With HSE06, we obtain for antimony replacing nitrogen (Sb_N) (site 2 of 2) in phenacite-type Ge₃N₄ (1 of 16 replaced) (remark: doubtful: the k-points may have missed a band edge, or a crossing of bands) a computed occupied-unoccupied gap of 0.067 eV.
Calculations on phosphorus replacing sulfur (P_S) in hexagonal Cd₃SSeTe [P6₃mc] (1 of 6 replaced) with HSE06 yield a computed occupied-unoccupied gap of 0.000 eV.
With vdW-DF-cx+U, we obtain for hexagonal Y₃CoAlS₇ [P6₃] a computed occupied-unoccupied gap of 0.192 eV.
With r2SCAN+D3(BJ), we obtain for germanium replacing gallium (Ge_Ga) in SC16 GaAs (dopant: Ge, 12.5%) a computed occupied-unoccupied gap of 0.000 eV.
Calculations on oxygen replacing sulfur (O_S) in monoclinic LiSbS [P2₁/m] (1 of 8 replaced) with HISS yield a computed occupied-unoccupied gap of 0.000 eV.
Calculations on the neutral chlorine vacancy (V_Cl) in a sheet of LuHCl (periodic cell with 24 atoms) with LDA yield a computed occupied-unoccupied gap of 0.000 eV.
With DSH, we obtain for bromine replacing oxygen (Br_O) (site 1 of 7) in monoclinic Ba₃V₄O₁₃ [C2/c] (1 of 26 replaced) a computed occupied-unoccupied gap of 2.914 eV, a net μ_spin per cell of 1 Bohr magnetons and a max. atomic spin moment ms of 0.459 Bohr magnetons.
Calculations on titanium replacing bismuth (Ti_Bi) in orthorhombic Bi₂SiO₅ [Cmc2₁] (1 of 8 replaced) with r2SCAN-L yield a computed occupied-unoccupied gap of 0.684 eV.
Calculations on a neutral Ag vacancy in AgCu2SbS4 [I-42m] (32-atom cell) with PBEsol yield a computed occupied-unoccupied gap of 0.000 eV.
Calculations on the neutral mercury vacancy (V_Hg) (next to 2 Se and 2 Te) in orthorhombic Hg₃SSeTe [Imm2] (periodic cell with 30 atoms) with r2SCAN yield a computed occupied-unoccupied gap of 0.144 eV.
With r2SCAN, we obtain for trigonal In₃Al₃NP₅ [P3m1] a computed occupied-unoccupied gap of 0.000 eV.
Calculations on iodine replacing selenium (I_Se) (site 2 of 4) in trigonal In₃GaSe₄ [P3m1] (dopant: I, 25%) with LDA yield a computed occupied-unoccupied gap of 0.000 eV.
With HSE06, we obtain for zinc replacing gallium (Zn_Ga) (site 4 of 4) in monoclinic ScGa₄Al₃N₈ [Cm] (1 of 8 replaced) a computed occupied-unoccupied gap of 0.000 eV.
With evGW0@r2SCAN, we obtain for the neutral arsenic vacancy (V_As) (site 2 of 2) in monoclinic Sr₃Ga₂As₄ [C2/c] (periodic cell with 36 atoms) a computed occupied-unoccupied gap of 0.400 eV.
Calculations on a neutral Hg-on-Te antisite (next to 3 Cd and 1 Hg) in Cd5HgS4Te2 [P1] (24-atom cell) with optB88-vdW yield a computed occupied-unoccupied gap of 0.172 eV.
With GAM, we obtain for cadmium replacing indium (Cd_In) (site 1 of 2) in rhombohedral In₄GaAl₃Sb₈ [R3m] (1 of 8 replaced) a computed occupied-unoccupied gap of 0.000 eV.
With PBEsol, we obtain for monoclinic Pb₆Sn₂Se₇Te [Pm] a computed occupied-unoccupied gap of 0.077 eV.
Calculations on ruthenium replacing cadmium (Ru_Cd) in chalcopyrite CdSnAs₂ (1 of 8 replaced) with r2SCAN yield a computed occupied-unoccupied gap of 0.000 eV.
With PBEsol, we obtain for a neutral P-on-In antisite (next to 3 P and 1 Sb) in In2GaPSb2 [P3m1] (24-atom cell) a computed occupied-unoccupied gap of 0.000 eV.
With PBEsol, we obtain for aluminum replacing platinum (Al_Pt) in orthorhombic HfPtSi [Pnma] (1 of 8 replaced) a computed occupied-unoccupied gap of 0.000 eV.
With r2SCAN, we obtain for arsenic replacing selenium (As_Se) (site 4 of 5) in monoclinic Hf₄S₂Se₅Te [Pm] (1 of 20 replaced) a computed occupied-unoccupied gap of 0.000 eV.
With HSE06, we obtain for iron replacing indium (Fe_In) in delafossite AgInO₂ (dopant: Fe, 14.3%) a computed occupied-unoccupied gap of 1.707 eV, a net μ_spin per cell of 1.001 Bohr magnetons and a max. atomic spin moment ms of 1.027 Bohr magnetons.
With SCAN+rVV10, we obtain for trigonal In₄GaAlSb₆ [P3m1] a computed occupied-unoccupied gap of 0.000 eV.
Calculations on vanadium replacing titanium (site 1 of 3) in orthorhombic Ti₅Pt₅Ge₂Si₃ [Imm2] (1 of 10 replaced) with HSE06 yield a computed occupied-unoccupied gap of 1.145 eV, a net μ_spin per cell of 1 Bohr magnetons and a max. atomic spin moment ms of 1.375 Bohr magnetons.